Computed values

r²SCAN predicts that an O atom (bonded to 3 In; 3.52 Å from the defect) at an O vacancy holding one H (charge -1; as H on metal; the missing O was bonded to 2 In and 1 Zn; nearest metals In at 1.6 Å, In at 1.8 Å, Zn at 2.2 Å, Zn at 2.6 Å and In at 3.4 Å) in reduced-density amorphous InGaZnO4 (ρ = 5.24 g cm⁻³) (remark: such values missed their lab check; a learned potential made the glass; metals trap two of the electrons, and in HSE06 such forms are almost never as stable as charge +1; the sign means little, as η is near 1) has an electric quadrupole coupling constant C_Q of the O-17 nucleus of 1.96 MHz and an electric field gradient asymmetry parameter of 0.91.
r²SCAN predicts that an O atom (bonded to 2 In and 2 Zn at 2.02 to 2.19 Å) in non-crystalline In–Ga–Zn oxide with [In]:[Ga]:[Zn] = 2:1:2 (defect-free, quenched sample 2) (remark: such values missed their lab check; a learned potential made the glass) has an electric quadrupole coupling constant C_Q of the O-17 nucleus of 3.42 MHz and an electric field gradient asymmetry parameter of 0.57.
r²SCAN predicts that an O atom (bonded to 3 In and 1 Zn; 2.78 Å from the defect) at an O vacancy holding two H (charge +2; as one H on metal and a hydroxyl; the missing O was bonded to 1 In and 3 Zn; nearest metals In at 2.0 Å, Zn at 2.1 Å, Zn at 2.3 Å, Zn at 2.8 Å and Zn at 3.1 Å) in non-crystalline In–Ga–Zn oxide with [In]:[Ga]:[Zn] = 3:1:1 (remark: such values missed their lab check; a learned potential made the glass) has an electric quadrupole coupling constant C_Q of the O-17 nucleus of 2.47 MHz and an electric field gradient asymmetry parameter of 0.57.
r²SCAN with semicore states predicts that an O atom (bonded to 1 Ga and 2 Zn at 1.83 to 2.04 Å) in non-crystalline In–Ga–Zn oxide with [In]:[Ga]:[Zn] = 4:2:3 (defect-free, quenched sample 5) (remark: such values missed their lab check; a learned potential made the glass) has an electric quadrupole coupling constant C_Q of the O-17 nucleus of -4.32 MHz.
LAK on r²SCAN geometries predicts that an O atom (bonded to 1 In, 1 Ga and 1 Zn; 2.93 Å from the defect) at an O vacancy (charge 0; the missing O was bonded to 1 In and 3 Zn; nearest metals In at 1.7 Å, Zn at 2.0 Å, Zn at 2.3 Å, Zn at 2.5 Å and Zn at 3.4 Å) in non-crystalline In–Ga–Zn oxide with [In]:[Ga]:[Zn] = 3:1:2 (remark: such values missed their lab check; a learned potential made the glass; it may ionize in a larger cell) has an electric quadrupole coupling constant C_Q of the O-17 nucleus of 5.15 MHz.
LAK on r²SCAN geometries gives an O atom (bonded to 3 Ga and 1 Zn; to 2 Ga and 1 Zn without the defect; 2.48 Å from the defect) at an O vacancy holding two H (charge 0; as two H on metals; the missing O was bonded to 1 In, 1 Ga and 2 Zn; nearest metals In at 1.9 Å, Ga at 2.0 Å, Zn at 2.1 Å, Zn at 2.2 Å and Zn at 3.6 Å) in non-crystalline In–Ga–Zn oxide with [In]:[Ga]:[Zn] = 2:1:1 (remark: such values missed their lab check; a learned potential made the glass) an electric quadrupole coupling constant C_Q of the O-17 nucleus of 3.58 MHz.
r²SCAN predicts that an O atom (bonded to 2 Ga and 1 Zn; 2.77 Å from the defect) at interstitial H (charge +1; as a hydroxyl; nearest metals Ga at 2.3 Å, Zn at 2.5 Å, In at 2.6 Å, In at 2.9 Å and Ga at 2.9 Å) in non-crystalline In–Ga–Zn oxide with [In]:[Ga]:[Zn] = 1:3:6 (remark: such values missed their lab check; a learned potential made the glass) has an electric quadrupole coupling constant C_Q of the O-17 nucleus of 5.68 MHz and an electric field gradient asymmetry parameter of 0.18.
HSE06 on r²SCAN geometries predicts that an O atom (bonded to 2 Ga and 1 Zn at 1.87 to 1.93 Å) in amorphous Ga-Zn oxide (Ga:Zn = 2:1) (defect-free, quenched sample 1) (remark: such values missed their lab check; a learned potential made the glass) has an electric quadrupole coupling constant C_Q of the O-17 nucleus of 5.29 MHz.